rocksalt LuBi(001) surface (Fm-3m, #225), 12.5 Å thick; DFT-LDA; density of states N(E) averaged over approximately EF ± 0.2 eV 0.132 states/eV per atom
rocksalt ScP(001) surface, 13.3 Å thick; DFT-LDA; density of states N(E) averaged over approximately EF ± 0.2 eV 0.134 states/eV per atom
ordered PtGe0.5Si0.5, film with its surfaces parallel to the (001) planes, thickness t ≈ 11 Å (ordered-cell indices), Pb substitution at the outermost Si sites; DFT (PBEsol) (remark: doubtful); density of states N(E) averaged over approximately EF ± 0.2 eV 0.262 states/eV per atom
rock-salt HfN (Fm-3m), (001) surface, 9.1 Å film; DFT (PBE); density of states N(E) averaged over approximately EF ± 0.2 eV 0.453 states/eV per atom
Ti2ZnSi(110) surface (Pmmm, #47), 6.8 Å thick; DFT (PBE); density of states N(E) averaged over approximately EF ± 0.2 eV 1.207 states/eV per atom
ZrTe2 (P-3m1, #164), atomically thin sheet, 2-layer; DFT (PBE); density of states N(E) averaged over approximately EF ± 0.2 eV 0.311 states/eV per atom
TaWN2(11-20) surface (P-6m2, #187), 4.4 Å thick; DFT (PBE); density of states N(E) averaged over approximately EF ± 0.2 eV 0.864 states/eV per atom
W3Ge2Si4 (C2/m), (001) surface, 18.0 Å film; DFT (PBE); density of states N(E) averaged over approximately EF ± 0.2 eV 0.390 states/eV per atom
Ta, film with its surfaces parallel to the (001) planes, about 10 Å thick, with gold in place of the outermost tantalum; DFT (PBE); density of states N(E) averaged over approximately EF ± 0.2 eV 0.934 states/eV per atom
PtSeTe(11-20) surface (P3m1, #156), 9.8 Å thick; DFT (PBE); density of states N(E) averaged over approximately EF ± 0.2 eV 0.380 states/eV per atom
FeB-type TiSi (Pnma); DFT (PBEsol); density of states N(E) averaged over approximately EF ± 0.2 eV 0.298 states/eV per atom
D03 Fe3Si(110) surface, 3.9 Å thick; DFT (PBEsol); density of states N(E) averaged over approximately EF ± 0.2 eV 1.115 states/eV per atom; spin polarization P close to the Fermi level -43.10 %; largest on-site spin moment 2.587 μB
hexagonal close-packed Mg; DFT (PBEsol); density of states N(E) averaged over approximately EF ± 0.2 eV 0.427 states/eV per atom
La2Co3(110) surface (Cmce, #64), 6.4 Å thick; DFT (PBEsol); density of states N(E) averaged over approximately EF ± 0.2 eV 1.100 states/eV per atom; spin polarization P close to the Fermi level -33.05 %; largest on-site spin moment 1.272 μB
LiZn3 (P63/mmc); DFT (PBEsol); density of states N(E) averaged over approximately EF ± 0.2 eV 0.262 states/eV per atom
Pt3Pd2 (C2/m), (100) surface, 12.0 Å film; WC; density of states N(E) averaged over approximately EF ± 0.2 eV 1.758 states/eV per atom